First-principles data

Within r²SCAN, the zinc manganese nitride ZnMnN (space group Cm) is found to have an average Bader charge of Zn of 0.19 e, an average Bader charge of Mn of 1.12 e and an average Bader charge of N of -1.30 e. TiPt3 (space group Pmmn) was studied in r²SCAN, where its Fermi-level DOS including spin-orbit effects equals 0.37 per eV per atom and its cohesive energy Ec including the spin-orbit interaction equals 5.88 eV atom⁻¹. the Mg-Ir-Ga compound MgIr₂Ga₂ (space group P4/mbm) was studied in r²SCAN, where its Im ε_inter at ħω = 3 eV equals 8.9 and its Im ε_inter at ħω = 5 eV equals 8.9. the La-Ag-Au-Zn compound La₂AgAuZn₄ (space group Amm2) was studied in r²SCAN, where its rigidity modulus equals 23.9 GPa, its modulus of elasticity equals 64.7 GPa, its Poisson ratio equals 0.36, its density equals 8.47 g/cm³, its hydrostatic bulk modulus equals 74.9 GPa and its AU equals 1.3. Within r²SCAN, the palladium selenide Pd₃Se₂ (space group C2/c) is found to have an average Bader volume of Pd of 16.5 Å^3 and an average Bader volume of Se of 19.0 Å^3. Sc6PdSb2 (space group P-62m) was studied in r²SCAN, where its worst-axis ρ0λ equals 51.2 ×10⁻¹⁶ Ω m² and its degree of spin polarization of the current equals 50 %. the Ca-Ni-Zn compound Ca₃Ni₄Zn₄ (space group I4̄3m) was studied in r²SCAN, where its average Bader charge of Ca equals 1.35 e, its average Bader charge of Ni equals -0.58 e and its average Bader charge of Zn equals -0.43 e. Within r²SCAN+U, Ni₃TeO₆ (space group R3) is found to have an average Bader volume of Ni of 8.9 Å^3, an average Bader volume of Te of 8.7 Å^3 and an average Bader volume of O of 11.5 Å^3. Within r²SCAN, Ag2Mo3Te3O16 (space group C2) is found to have an average Bader charge of Ag of 0.79 e, an average Bader charge of Mo of 2.79 e, an average Bader charge of Te of 2.47 e and an average Bader charge of O of -1.09 e. Within HSE, the actinium beryllium gallium oxide AcBeGaO₄ (space group I4̄) is found to have a calculated Eg of 5.34 eV. Na₂Mn(NH₂)₄ (space group P2₁/c) was studied in r²SCAN, where its average Bader charge of Na equals 0.87 e, its average Bader charge of Mn equals 1.33 e, its average Bader charge of N equals -1.40 e and its average Bader charge of H equals 0.32 e. Within r²SCAN+U, the rubidium lithium vanadium fluoride Rb₂LiVF₆ (space group Fm3̄m) is found to have an energy above the convex hull of 0.0 meV atom⁻¹ and a density of 4.13 g/cm³. Within r²SCAN, SbAs3 (space group Pmm2) is found to have a zz component of the Sb electric-field-gradient tensor in its principal axis system of -6.18 ×10²¹ V/m², a (Vxx − Vyy)/Vzz at the Sb site of 0.58, a magnitude of the Sb quadrupole coupling constant of 81.1 MHz and a highest ν_NQR(Sb) of 23.0 MHz. the potassium bismuth scandium selenide K₃BiSc₂Se₆ (space group C2/m) was studied in r²SCAN+rVV10, where its hole mass along the a-axis equals 0.75 m₀, its m*h,b equals 0.92 m₀ and its mh* (⊥ ab plane) equals 12 m₀. Within r²SCAN, NpGe3 (space group Pm-3m) is found to have a closest Np–Ge contact distance of 3.01 angstrom. PdTi2S6 (space group P-1) was studied in r²SCAN + spin-orbit coupling, where its Eg (r2SCAN+SOC) equals 0.52 eV.